Q: What does ωB97M(2) with measured sublimation enthalpies and rev-vdW-DF2's formation energy of the solid give for the reaction 8 AlH3(N(CH3)3)(g) + 1/2 [RuCl4]2(g) → RuAl6(s) + 2 AlHCl2(g) + 8 N(CH3)3(g) + 11 H2(g) (remark: the same calculation in ωB97M-V missed its lab check)?
A: The reaction enthalpy ΔH at T = 298 K is -6.48 eV.

Q: What does HSE06 give for a N–Al defect pair (NGe–AlGe) in germanium (Ge) (net spin 1 μB at charge -1 and 0 μB at charge -2) (remark: one charge is never the lowest (negative U))?
A: The offset ΔQ of the potential energy curve minima for charge states -1 and -2 is 3.67 amu^½ Å and the max. atomic displacement, -1/-2 is 0.40 Å.

Task: estimate the r²SCAN result for one excess H₂O, molecular or hydrolysed into two hydroxyls, in a-InGaO (In:Ga = 2:1) (at a site beside a void where it rests at charge 0 as two hydroxyls, with O bonded to Ga at 2.05 Å, In at 2.15 Å, In at 2.35 Å, and O bonded to Ga at 2.10 Å, In at 2.13 Å, In at 2.23 Å) (remark: a learned potential made the glass; not checked against measurements, and a related check on crystals missed; one site in one model).
Answer: energy difference ΔE (two hydroxyls minus intact molecule) -1.07 eV

Q: What does LDA give for Mg-Si co-doped h-BN-like AlN (16.7% Mg, 16.7% Si of cation sites), constrained to be planar (clamped to the wurtzite phase's (0001) plane at -2% biaxial strain, one quasi-random Al32Mg8Si8N48 cell) (remark: the same calculation in HSE06 missed its lab check)?
A: The computed VBM–CBM gap (counting any defect levels) is 3.25 eV.

Q: What does rev-vdW-DF2 give for the surface step Si2H6* + Br* → SiH3SiH2* + HBr* on the Si-terminated NbSi2(10-12) surface carrying 6.5 preadsorbed Br per nm² (1.53 nm² cell) (remark: this method missed its lab check on clean surfaces' barriers; the surface itself rearranges; the layer rearranges into a higher form than its reference, and a lower one may exist; an adsorbed state may be short-lived; the barrier may be too high, as the path starts above the reactants' lowest state)?
A: The ETS − E(separately adsorbed products) is 1.87 eV.

Task: estimate the HSE06 on r²SCAN geometries result for a Zn atom (bonded to 4 O; 2.10 Å from the defect) at an O vacancy (charge +2; the missing O was bonded to 1 In, 1 Ga and 1 Zn; nearest metals Ga at 2.1 Å, Zn at 2.1 Å, In at 2.2 Å, Ga at 3.1 Å and Ga at 3.3 Å) in amorphous In-Ga-Zn oxide (In:Ga:Zn = 3:2:1) (remark: such values missed their lab check; a learned potential made the glass).
Answer: ⁶⁷Zn quadrupole coupling C_Q (eQV_zz/h) 24.0 MHz

Task: estimate the DD-r²SCAN result for substitutional Pt on the Al site (PtAl) in alpha-alumina in R-3c (in its lowest form at each charge) (remark: not checked against measurements).
Answer: relaxation volume in charge state +1 with the Fermi level at the valence band maximum 6.4 Å^3, V_rel (q = +1, EF = CBM) 14.4 Å^3, gradient of formation energy against tensile biaxial strain, (001) plane, charge +1, p-type limit (EF at VBM) -94 meV/% and strain derivative of the defect formation energy under uniaxial tension along [100], charge state +1, Fermi level at the VBM -33 meV/%

Task: estimate the HSE06 result for substitutional Zr on the Al site (ZrAl) in cubic ordered Ga0.75Al0.25P in P-43m (an ordered alloy) (remark: this method missed its lab check on levels).
Answer: zero-phonon line for hole capture in charge state 0 1.43 eV, lattice reorganization energy λ (h⁺ capture, initial q = 0) 0.11 eV, vertical emission energy for radiative hole capture by the 0 state 1.32 eV and FWHM at 300 K of the luminescence from hole capture by a centre of charge 0 0.18 eV

Task: estimate the r²SCAN result for diffusion of the interstitial N along the coincidence interface of NiAl(110) with Ta-terminated WC-type TaN(0001) (matched at 13:20 surface cells, rotated by 16.1°, TaN strained by 1.5% and -0.6%) (remark: this method missed its lab check; an idealized interface).
Answer: ΔEm ([001]) 1.94 eV, ΔEm ([1-10]) 1.94 eV, minimum migration barrier over directions, relative to the bulk value 1.40 eV and migration barrier in the easiest direction minus the bulk's, plus the segregation energy -1.41 eV

Task: estimate the HSE06+D3(BJ) result for an O DB (two Hf backbonds) + H near the a-HfO2/ML-WS2 interface (1.2 Å into the amorphous HfO2 from interface 2) (remark: one site in one model; a lower structure may be missing; not checked against measurements).
Answer: passivation energy relative to molecular H2, EF at mid-gap of single-layer WS2, negative when exothermic -1.62 eV

Task: estimate the r²SCAN+rVV10 on rev-vdW-DF2 geometries result for an ordered monolayer of the phosphonic acid C6H7O3P (R-PO(OH)2 → RPO3* + H2, R = phenyl) on clean Pt(111) single-crystal surface (5 molecules per nm², 2 per cell) (remark: not checked against measurements).
Answer: per-molecule reaction energy ΔEr (from the uncoated surface and gaseous reactant, ΔEr < 0 favorable) -0.47 eV and φ (uncoated substrate) 5.83 eV

Q: What does r²SCAN give for an O atom (bonded to 2 Ga and 1 Zn; 3.83 Å from the defect) at an O vacancy (charge 0; the missing O was bonded to 2 Ga and 1 Zn; nearest metals Zn at 1.6 Å, Ga at 1.7 Å, Ga at 1.7 Å, Ga at 3.2 Å and Ga at 3.7 Å) in non-crystalline Ga-Zn oxide of metal composition Ga:Zn = 5:1 (remark: not checked against measurements; a learned potential made the glass; with the core hole its sign may differ)?
A: The initial-state contribution to the O 1s binding energy shift from the average over O atoms in the defect-free film is 0.19 eV and the ΔEB(O 1s, initial state) with respect to the same site in the defect-free cell is 0.01 eV.

Task: estimate the r²SCAN result for an O atom (bonded to 1 In, 1 Ga and 1 Zn; 3.22 Å from the defect) at an O vacancy (charge +2; the missing O was bonded to 1 Ga and 3 Zn; nearest metals Zn at 2.2 Å, Zn at 2.3 Å, Zn at 2.3 Å, Ga at 2.7 Å and Zn at 3.2 Å) in amorphous In-Ga-Zn oxide (In:Ga:Zn = 1:1:2) (remark: not checked against measurements; a learned potential made the glass; without the cell's charged background, about 0.2 eV higher per unit of positive charge; with the core hole its sign may differ).
Answer: initial-state contribution to the O 1s binding energy shift from the average over O atoms in the defect-free film 0.25 eV and ΔEB(O 1s, initial state) with respect to the same site in the defect-free cell 0.34 eV

Task: estimate the PBEsol ΔSCF on r²SCAN+rVV10 geometries result for a C atom (bonded to 3 H and C; one of 2 alike) of intact adsorbed acetylacetone (enol) on clean anatase TiO2(101) surface (coverage 0.86 per nm²).
Answer: C 1s binding energy (referenced to the vacuum level of the adsorbate-free surface, calibrated to one measured line) 290.73 eV

Q: What does r²SCAN give for Ru at the coincidence interface of Rh(111) with N-terminated wurtzite AlN(000-1) (one solute atom per 0.75 nm², matched at 4:3 surface cells, rotated by 30°, AlN strained by -0.1% and -0.1%) (remark: this method missed its lab check; an idealized interface, with no sites tried inside the AlN)?
A: The change in Griffith work of interfacial separation per solute atom (Rice-Wang, negative if embrittling), solute on the rhodium fracture surface is -0.01 eV and the Δ(2γ_int), solute on the Rh fracture surface is 0.00 J m⁻².

Q: What does RPBE give for Ni substituting for Sc at the Σ3 (112)[1-10] symmetric tilt grain boundary in L1_2 Al3Sc (one solute atom per 1.64 nm²) (remark: not checked against measurements)?
A: The energy change on moving the solute from a substitutional site in bulk Al3Sc to the most stable segregation site is -0.91 eV.

Task: estimate the HISS result for a Si dangling bond (backed by two O and one Si) with Al in place of the Si near the interface of SiO2 on Si(001) (model 2) (0.9 Å into the amorphous SiO2 from interface 1) (remark: one site in one model; the defect moves or rebonds away from this site; a hybrid's energy for a metal is a doubtful reference; not checked against measurements).
Answer: passivation reaction energy (negative if exothermic) exchanging atoms with fcc Al and Si (Fermi level at mid-gap of Si) -1.44 eV

Q: What does RPBE-D3(0) on r²SCAN+rVV10 geometries give for one H atom on free-standing monolayer h-BN with a single B vacancy (at the transition state for passing through) (remark: the top is no saddle, but the path's highest minimum)?
A: The largest counter-aligned local moment, magnitude within its PAW sphere is 0.53 Bohr magnetons and the largest per-atom magnetic moment, absolute size within its PAW sphere is 0.53 Bohr magnetons.

Q: What does r²SCAN give for substitutional B on the In site (BIn) in cubic ordered In0.25Al0.75P in P-43m (an ordered alloy)?
A: The distance between B and its nearest neighbor P in the 0 charge state is 2.07 Å and the displacement of B from the lattice site in charge state 0 is 0.02 Å.

Q: What does r²SCAN ΔSCF on r²SCAN+rVV10 geometries give for a surface Ta atom (bonded to 5 N, and to F of the adsorbate; 0.5 Å below the adsorbate-free surface's top heavy atom) beside adsorbed atomic F on bare cubic TaN(100), distorted (coverage 0.65 per nm²) (remark: its lab check passed, but had no case like this; the thin slab distorts; the surface is metastable, as it has a lower form; the slab is probably too thin, so it may be 0.4 eV off)?
A: The Ta 4f7/2 core-level shift with respect to the substrate line is 0.31 eV, the Ta 4f7/2 BE shift from the substrate line (initial-state part only) is 0.12 eV and the relaxation contribution to the Ta 4f7/2 chemical shift with respect to the substrate peak is 0.19 eV.

Q: What does r²SCAN give for an O atom (bonded to 4 In at 2.03 to 2.28 Å) in amorphous In-Ga oxide (In:Ga = 3:1) (defect-free, quenched sample 7) (remark: such values missed their lab check; a learned potential made the glass; the sign means little, as η is near 1)?
A: The C_Q (e²qQ/h) of ¹⁷O is -1.45 MHz and the EFG asymmetry parameter η is 0.96.

Task: estimate the RPBE on r²SCAN geometries result for substitutional Sb on the Ir site (SbIr) in orthorhombic iridium monosilicide (IrSi) in Pnma (remark: not checked against measurements).
Answer: defect formation energy of dissolved Sb, chemical potentials fixed by bulk Sb and bulk Ir 2.92 eV

Task: estimate the DD-PBE0 on HSE06 geometries result for a Nb–C defect pair (NbZr–CO) in monoclinic zirconia in P21/c (charge 0, spin 1/2, on the O site with 4 Zr at a mean 2.21 Å, about C1 symmetry, nucleus: Zr with 6 O at 2.04 to 2.29 Å and 1 C at 2.38 Å, 2.38 Å from the atom with the most spin) (remark: hardly checked against measurements for such a metal; this charge is never the stable one; the isotropic part is numerically unsure by about 3 MHz; the isotropic part lacks core polarization).
Answer: ⁹¹Zr isotropic hyperfine coupling constant -49.0 MHz

Task: estimate the r²SCAN+rVV10//rev-vdW-DF2 result for the reaction MoOCl4(g) + 7/3 SiH3CH3(g) → MoSi2(s) + 1/3 SiCl3CH3(g) + CO(g) + 3 H2(g) + CH4(g) + 3 HCl(g) (remark: this method missed its lab check, putting depositions too far uphill).
Answer: ΔE_elec of reaction 0.48 eV, ΔG_rxn (200 °C, each gas at 1 bar) -2.62 eV, ΔG_rxn (300 °C, each gas at 1 bar) -3.19 eV and ΔG_rxn (400 °C, each gas at 1 bar) -3.76 eV